Q: What does HSE06 on r2SCAN geometries give for an O atom (neighbours Ga at 1.91 Å (which has 3 O), Zn at 1.93 Å (4 O), Zn at 2.00 Å (4 O), Zn at 2.00 Å (4 O); 3.81 Å from the defect) at an O vacancy holding one H (charge 0; as H on metal; the missing O was bonded to 1 In, 1 Ga and 1 Zn; nearest metals Ga at 2.1 Å, Zn at 2.2 Å, In at 2.2 Å, Zn at 3.3 Å and Zn at 3.5 Å) in amorphous In-Ga-Zn-O (In:Ga:Zn = 1:3:6) (remark: a learned potential made the glass; it may ionize in a larger cell; this form is never the stable one in HSE06)?
A: The spin-up minus spin-down s-electron count in the atomic PAW sphere is 0.009 electrons and the spin-up minus spin-down p occupancy of the atom's PAW sphere is 0.045 electrons.

Task: estimate the harmonic transition-state theory on optB88-vdW//rev-vdW-DF2 result for the reaction Rh(cod)(Cp)* → Rh(cod)* + (Cp)* on Rh(211) precovered with 7.9 O per nm² (1.78 nm² cell, cod: 1,5-cyclooctadiene) (remark: the same calculation in rev-vdW-DF2 missed its lab check on clean surfaces' barriers; the surface itself rearranges; the layer rearranges into a higher form than its reference, and a lower one may exist; an adsorbate's ring lies on the surface, and has nearly left its metal; may be too fast, as any rise to the separated fragments isn't counted).
Answer: log10 k_fwd (s⁻¹) at 200 °C 13.0, log10 k_fwd (s⁻¹) at 300 °C 13.1 and log10 k_fwd (s⁻¹) at 400 °C 13.1

Q: What does r2SCAN give for a Zn atom (bonded to 4 O; 3.56 Å from the defect) at an O vacancy with one H 2.0 Å away (charge -1; as H on metal; the missing O was bonded to 1 In and 2 Ga; the metals nearest to the vacant site are In at 1.5 Å, Ga at 2.0 Å, Ga at 2.6 Å, Zn at 3.3 Å and Ga at 3.4 Å) in amorphous In-Ga-Zn-O (In:Ga:Zn = 2:3:1) (remark: not checked against measurements; a learned potential made the glass; it may ionize in a larger cell; metals trap two of the electrons, and in HSE06 such forms are almost never as stable as charge +1; without the cell's charged background, about 0.2 eV higher per unit of positive charge; with the core hole its sign may differ)?
A: The ΔE_B(Zn 1s, initial state) with respect to the pristine-film Zn average is -0.12 eV and the Zn 1s binding energy shift in the initial-state approximation, relative to the same atom without the defect is -0.03 eV.

Task: estimate the r2SCAN ΔSCF on r2SCAN+rVV10 geometries result for a surface O atom (bonded to 2 Hf, and to Ta of the adsorbate; 0.6 Å below the adsorbate-free surface's top heavy atom) beside the adsorbed product of the step O-Ta(NMe2)4* + H2O → O-Ta(NMe2)3(OH)* + HNMe2 (earlier: Ta(NMe2)5 binds at O-H and loses NMe2 as HNMe2) on hydroxylated monoclinic HfO₂(-111) surface (2.3 terminal OH/nm², 2.3 bridging OH/nm²) (adsorbate coverage of 0.76 per nm²) (remark: its lab check passed, but had no case like this; the product may have lower forms).
Answer: BE(O 1s) relative to E_vac of the surface prior to adsorption (single-line experimental calibration) 535.13 eV, O 1s chemical shift referenced to the substrate's own O 1s line -0.07 eV, initial-state component of the O 1s binding energy shift with respect to the substrate line -0.02 eV and O 1s XPS shift due to final-state effects, measured from the substrate's own peak -0.05 eV

Task: estimate the r2SCAN result for Be on Sc's site in cubic Sc2O3 (Ia-3) (on the 24d site with 6 O neighbours at a mean 2.12 Å).
Answer: Be–O nearest-neighbour bond length for charge 0 1.58 Å and off-centre displacement of the Be atom at charge 0 0.80 Å

Q: What does HSE06 give for Os on Zn's site in wurtzite ZnO (P63mc) (charge +3, spin 1/2, about Cs symmetry, nucleus: Os with 5 O at 1.79 to 2.07 Å, part of the defect and with the most spin) (remark: transition-metal guests' couplings missed their lab check; the orbital term is left out, and may be large; the isotropic part lacks core polarization; in a test radical the isotropic part was over 25% off the all-electron value)?
A: The Os-189 anisotropic HFCC b (A∥ = a + 2b) is -79.7 MHz.

Q: What does r2SCAN on HSE06 geometries give for a substitutional Ru atom in diamond-cubic Ge (at the measured lattice, charge -1, spin 1/2, about C3v symmetry, nucleus: Ge with 4 Ge at 2.44 to 2.45 Å, 6.1 Å from the atom with the most spin, mean of 3 alike) (remark: sensitive to the k-mesh; rough, as it's sensitive to the k-mesh; the isotropic part lacks core polarization)?
A: The isotropic ⁷³Ge hyperfine constant is -24.1 MHz and the b(⁷³Ge) (hyperfine tensor with A∥ = a + 2b) is -0.56 MHz.

Q: What does HSE06 ΔSCF give for an O atom (bonded to 3 Al at 1.77 to 1.92 Å; 3.2 Å from the defect's centre; 3.2 Å into the amorphous Al2O3 from the interface) at an O vacancy with added H (charge +1; 0.9 Å into the amorphous Al2O3 from the interface) in a stack of a-Al₂O₃ on (-201)-oriented β-Ga₂O₃ (remark: atoms' shifts narrowly missed their lab check; one small model of the interface; the glass has partly ordered)?
A: The XPS binding-energy shift of O 1s from the same atom's defect-free value is 0.65 eV.

Task: estimate the LAK on r2SCAN geometries result for a Ga atom (bonded to 5 O; 3.72 Å from the defect) at an O vacancy with one H 2.8 Å away (charge -1; as H on metal; the missing O was bonded to 2 In and 2 Ga; the metals nearest to the vacant site are In at 1.8 Å, Ga at 1.9 Å, In at 2.2 Å, Ga at 2.5 Å and Ga at 3.6 Å) in a-InGaO (In:Ga = 2:1) (remark: such values missed their lab check; a learned potential made the glass; metals trap two of the electrons, and in HSE06 such forms are almost never as stable as charge +1; includes a lasting rearrangement of the glass).
Answer: gallium-71 quadrupolar coupling C_Q -5.6 MHz

Q: What does r2SCAN+rVV10//rev-vdW-DF2 give for the reaction H2* → 2 H* on Ru(10-15) precovered with 1.8 dmbd per nm² (1.69 nm² cell, dmbd: 2,3-dimethylbutadiene) (remark: the same calculation in rev-vdW-DF2 missed its lab check on clean surfaces' barriers; an adsorbed state may be short-lived; it may split as it lands; no saddle was found on the path)?
A: The activation energy along the proposed path, from the adsorbed reactant is 0.00 eV.

Task: estimate the PBEsol (partly with r2SCAN force constants) + T-matrix and Boltzmann transport result for C at the Al position in zinc-blende AlSb (defect charge -1, concentration 1e20 cm⁻³, carrier-phonon scattering not included) (remark: the same calculation in r2SCAN missed its lab check on dopants that give free carriers; the defect's scattering is probably a little low; from a small supercell, whose images affect the defect strongly).
Answer: average inverse phonon lifetime due to defects at 0.5 THz 0.11 ns⁻¹, average inverse phonon lifetime due to defects at 1 THz 2.5 ns⁻¹, average inverse phonon lifetime due to defects at 1.5 THz 22 ns⁻¹, average inverse phonon lifetime due to defects at 2 THz 40 ns⁻¹ and average inverse phonon lifetime due to defects at 3 THz 8.0 ns⁻¹

Task: estimate the rev-vdW-DF2 result for the band of the rock of CH3 bonded to Si (mixed with the antisymmetric Si-C stretch of CH3 bonded to Si; the 2nd highest in wavenumber of 3 such; 2 modes per cell) at the reacting site after the step SiMe3(NMe2) → SiMe3* + NMe2* on p(2×2) buckled-dimer reconstruction of clean Si(100) (simulation cell of 1.2 nm²) (remark: not checked against measurements; the product may have lower forms).
Answer: infrared intensity per cell for polarization perpendicular to the surface 1.6 km/mol